{"formula": "bare W(110) surface", "case": "bis(tert-butylimido)bis(dimethylamido)molybdenum adsorbed, in-plane cell area 1.48 nm²", "xc": "r2SCAN+rVV10", "minimum N(molecule)–W(surface) distance [angstrom]": 1.96, "minimum Mo(molecule)–W(surface) distance [angstrom]": 2.66, "maximum relative elongation of the molecule's Mo–N bonds on adsorption [%]": 19, "net QTAIM (Bader) charge of the adsorbed species [e]": -1.73}
{"formula": "amorphous Al₂O₃ film surface with an areal OH density of 7.2/nm²", "case": "reaction [C2F3O2]* + Mo(CO)6 → [C2F3O2]Mo(CO)5* + CO at a full inhibitor layer of CF3COOH (bound by CF3COOH + OH* → C2O2F3* + H2O; 3.6 per nm²), in-plane cell area 1.11 nm²", "xc": "r2SCAN+rVV10", "remark": "an unconfirmed saddle; one patch of a glass that a learned potential made; the slab has a lower form", "reacting Mo-O distance at the transition state [angstrom]": 2.81, "reacting Mo-C distance at the transition state [angstrom]": 2.97}
{"formula": "an isolated pair of neutral S and Sn atoms", "case": "lowest electronic state found, relative to the separate atoms", "xc": "scalar-relativistic CCSD(T)", "remark": "not checked against measurements", "two-body interaction energy at 2 Å separation [eV]": -4.205}
{"formula": "GaP", "sg": "F-43m", "case": "Bi on P's site at the intrinsic stacking fault on (111), charge 0", "xc": "r2SCAN (VASP)", "remark": "not checked against measurements; no larger than its uncertainty", "change in the fault energy per 1% of sites (of the P sites, estimated for a dilute random solution) [mJ/m²]": -0.2}
{"formula": "a-Si₃N₄ slab terminated by NH₂ (4.3 nm⁻²) and NH (4.3 nm⁻²)", "case": "MoO2Cl2 adsorbed on a full inhibitor layer of hexafluoroacetylacetone (enol) (bound by Hhfac + NH2* → C5HO2F6* + NH3; 1.7 per nm²), less one molecule per cell,, 1.16 nm² slab cell, gas phase at 10 Pa", "xc": "transition-state theory on r2SCAN+rVV10", "remark": "not checked against measurements; one patch of a glass that a learned potential made; the slab has a lower form; with estimated vibrations", "base-10 logarithm of the equilibrium fractional coverage of the intact adsorbate at 400 °C, without reactions": -5.2}
{"formula": "SiH(ads) on Ru(101̄5)", "case": "slab cell with a surface area of 1.35 nm²", "xc": "rev-vdW-DF2", "WF at 0.7 per nm² [eV]": 4.88, "Δq_Bader per adsorbate (mean, negative for electron gain) at 0.7 nm⁻² [e]": 0.21, "WF at 5.9 per nm² [eV]": 5.05, "Δq_Bader per adsorbate (mean, negative for electron gain) at 5.9 nm⁻² [e]": 0.30, "WF at 8.9 per nm² [eV]": 4.77, "Δq_Bader per adsorbate (mean, negative for electron gain) at 8.9 nm⁻² [e]": 0.40}
{"formula": "amorphous InGaZnO₄ (a-InGaZnO₄)", "case": "O atom (neighbours Ga at 1.84 Å (which has 4 O), Zn at 1.86 Å (4 O), In at 2.21 Å (6 O); 2.34 Å from the defect) at an O vacancy holding one H (charge +1; as H on metal; the missing O was bonded to 1 In and 2 Ga; nearest metals Ga at 1.9 Å, Ga at 2.1 Å, In at 2.3 Å, Zn at 2.8 Å and Zn at 3.1 Å)", "xc": "LAK on r2SCAN geometries", "remark": "such values missed their lab check; a learned potential made the glass; includes a lasting rearrangement of the glass", "C_Q (e²qQ/h) of ¹⁷O [MHz]": 4.37, "asymmetry parameter η of the electric field gradient tensor": 0.21}
{"formula": "amorphous SiO₂ (densified)", "case": "one Ar atom, single-cell bottleneck in a ring containing 9 silicon and 9 oxygen atoms, center-to-nearest-atom distance 1.99 Å in the pristine glass, closest approach 2.54 Å between Ar and O", "xc": "transition-state theory on r2SCAN+rVV10", "remark": "not checked against measurements; the glass is a bond-switching model; uncertain by an order of magnitude or more; a real film may be far more permeable", "log10(P in mol/m/s/Pa) for the given cell, dilute-gas regime, 25 °C": -51.9, "log10(P in mol/m/s/Pa) for the given cell, dilute-gas regime, 200 °C": -38.0, "log10(P in mol/m/s/Pa) for the given cell, dilute-gas regime, 400 °C": -31.0, "log10(P in mol/m/s/Pa) for the given cell, dilute-gas regime, 900 °C": -23.8}
{"formula": "Mn-doped polar orthorhombic Hf₀.₅Zr₀.₅O₂ (Pca2₁) with Mn on 3.12% of cation sites and charge-compensating vacancies on 1.56% of O sites", "case": "zero stress, single Zr₁₆Hf₁₅MnO₆₃ SQS, homogeneous polarization switching via Pbcm, O ions crossing the cation planes", "xc": "r2SCAN+rVV10", "remark": "not checked against measurements", "activation barrier for ferroelectric switching [meV per formula unit]": 144.5, "ΔE between final and initial polarization states, E_final − E_initial, with dopants kept on their original sites [meV per formula unit]": 0.7, "Ps = ΔP/2 along the c axis [μC/cm²]": 65.8}
{"formula": "non-crystalline Ga-Zn oxide of metal composition Ga:Zn = 2:1", "case": "O atom (bonded to 3 Ga and 1 Zn; to 2 Ga and 1 Zn without the defect; 2.83 Å from the defect) at interstitial H (charge -1; as H on metal; nearest metals Ga at 1.6 Å, Zn at 1.8 Å, Ga at 2.9 Å, Ga at 3.2 Å and Zn at 3.2 Å)", "xc": "r2SCAN", "remark": "such values missed their lab check; a learned potential made the glass; usually not the lowest form at this charge; includes a lasting rearrangement of the glass", "C_Q (e²qQ/h) of ¹⁷O [MHz]": 3.15, "asymmetry parameter η of the electric field gradient tensor": 0.89}
{"formula": "tetragonal TiAl", "sg": "P4/mmm, #123", "case": "isolated 0.7 nm thick (110) slab, hkl in the 4-atom cell basis, number of atomic layers = 5, both surfaces terminated by Al", "xc": "RPBE on rescaled r2SCAN geometries", "remark": "this method missed its lab check on elements' work functions", "electron work function [eV]": 3.97}
{"formula": "Si3N4 on Si(111)", "case": "N atom (bonded to 1 H at 1.02 Å and 2 Si at 1.70 to 1.73 Å; 0.9 Å into the amorphous Si3N4 from the interface) in a stack", "xc": "HSE06", "remark": "one small model of the interface", "IAO-derived net atomic charge q(N) in the ground state [e]": -1.03}
{"formula": "Ti(NMe2)4 adsorbed on bare Mo(110)", "case": "non-dissociative adsorption, θ = 0.89 nm⁻²", "xc": "vdW-DF2", "shortest bond from adsorbate N to surface Mo [angstrom]": 2.33}
{"formula": "elementary step MoF₅* → MoF₄* + F* on β-Mo₂N(001) (Mo/N termination)", "xc": "harmonic transition-state theory on optB88-vdW//rev-vdW-DF2", "remark": "the same calculation in rev-vdW-DF2 missed its lab check on barriers; it probably has a faster way to split", "200 °C forward rate constant, log10(k/s⁻¹)": 4.0, "300 °C forward rate constant, log10(k/s⁻¹)": 5.6, "400 °C forward rate constant, log10(k/s⁻¹)": 6.8, "log10(k_rev/s⁻¹) at 300 °C, per site at unit coverages": 2.0, "log10 of the reactive sticking coefficient at 300 °C": 0.0}
{"formula": "gas-phase dissociative electron attachment e⁻ + ZnH(NEt2) → Zn(NEt2)⁻ + H", "xc": "ωB97M-V//ωB97X-D3(BJ)", "remark": "not checked against measurements", "reaction threshold energy from thermochemistry at 0 K [eV]": 2.21}
{"formula": "amorphous In-Ga-Zn oxide (In:Ga:Zn = 5:1:3)", "case": "O atom (of a hydroxyl; neighbours Ga at 1.96 Å (which has 4 O), In at 2.27 Å (6 O), In at 2.30 Å (6 O); H at 1.001 Å; 1.0 Å from the defect) at interstitial H (charge +1; as a hydroxyl; nearest metals Zn at 2.4 Å, In at 2.6 Å, Ga at 2.6 Å, In at 2.8 Å and In at 3.1 Å)", "xc": "r2SCAN", "remark": "such values missed their lab check; a learned potential made the glass", "C_Q (e²qQ/h) of ¹⁷O [MHz]": -4.85, "asymmetry parameter η of the electric field gradient tensor": 0.18}
{"formula": "isolated slab with 4 metal-atom layers built from bulk P42/nmc Hf₀.₅Zr₀.₅O₂ in the (112) orientation", "case": "indexing cell: 3.6 × 3.6 × 5.2 Å, cation order: alternating Hf/Zr planes, adsorbates: none", "xc": "r2SCAN+rVV10", "remark": "not checked against measurements; the film left that phase as it relaxed, and what it became depends on the search", "average Bader charge on the cations of cation plane 1, counting inwards from the surface (mean of the two sides) [e]": 2.60, "average Bader charge on the cations of cation plane 2, counting inwards from the surface (mean of the two sides) [e]": 2.62}
{"formula": "single gas-phase pair of neutral Mn and Cu atoms", "case": "lowest electronic state found, relative to the separated-atom limit", "xc": "scalar-relativistic CCSD(T)", "remark": "not checked against measurements; less sure, as one determinant describes the pair poorly", "two-body interaction energy at 0.3 Å separation [eV]": 5044.9, "two-body interaction energy at 0.5 Å separation [eV]": 1169.8, "two-body interaction energy at 1 Å separation [eV]": 77.43, "two-body interaction energy at 1.1 Å separation [eV]": 49.05}
{"formula": "CH₃CO* on Cu(111)", "xc": "rev-vdW-DF2", "Bader net charge Q_ads [e]": -0.29, "ΔΦ (after minus before adsorption) at one adsorbate per 0.9 nm² [eV]": -0.45, "highest harmonic vibrational frequency of the adsorbate [1/cm]": 3023}
{"formula": "rutile TiO2 with 4 Mg for Ti and 8 Ta for Ti in 12 formula units", "case": "lowest arrangement found, stress-free, space group P42/mnm, the ideal rutile cell's axes a ≤ b, single domain at 0 K and fixed strain", "xc": "PBEsol", "remark": "the same calculation in r2SCAN+rVV10 missed its lab check; undoped rutile TiO2 comes out much too soft", "average static dielectric constant": 31.0, "total (electronic + ionic) dielectric constant along a": 30.6, "εb(0)": 30.6, "static k value in the c direction": 31.9}
{"formula": "tetragonal Al₃Ta", "sg": "I4/mmm, #139", "case": "(211) slab, outer planes as cut: Al/Al/Al/Ta at depths of 0.0/0.4/0.8/1.3 Å, axes: 3.8 × 3.8 × 8.6 Å", "xc": "optB88-vdW//rev-vdW-DF2", "remark": "not checked against measurements", "surface energy γ (at mid-range chemical potentials) [J/m2]": 1.6}
{"formula": "gas-phase reaction WO2(OH)2 → WO2(OH) + OH", "xc": "a collision-limit estimate on PBE0-D3(BJ)", "remark": "not checked against measurements", "log10 of an upper bound on the high-pressure rate constant in s⁻¹ at 200 °C": -34.7, "log10 of an upper bound on the high-pressure rate constant in s⁻¹ at 300 °C": -25.5, "log10 of an upper bound on the high-pressure rate constant in s⁻¹ at 400 °C": -19.0}
{"formula": "CoSi2", "sg": "Fm-3m", "case": "fluorite-type structure, under a constant hydrostatic pressure of 4 GPa, in tension along [111], other stresses relaxed, stress and strain counted from the hydrostatic state", "xc": "r2SCAN", "remark": "the structure may change to another form before the highest stress", "separation of the neighboring silicon atoms pulled apart most under tensile loading to 9.4% strain [angstrom]": 2.843, "separation of the neighboring silicon atoms pulled apart most under tensile loading to 10% strain [angstrom]": 2.859, "separation of the neighboring silicon atoms pulled apart most under tensile loading to 12.5% strain [angstrom]": 2.907, "separation of the neighboring silicon atoms pulled apart most under tensile loading to 15% strain [angstrom]": 2.951, "separation of the neighboring silicon atoms pulled apart most under tensile loading to 17.5% strain [angstrom]": 2.996, "separation of the neighboring silicon atoms pulled apart most under tensile loading to 20% strain [angstrom]": 3.032}
{"formula": "Ni(CO)₂ + PH₃ dissociation channel of the isolated Ni(CO)₂(PH₃) molecule", "xc": "PBE0-D3(BJ)//ωB97X-D3(BJ)", "remark": "not checked against measurements", "dissociation energy at 0 K [eV]": 1.19}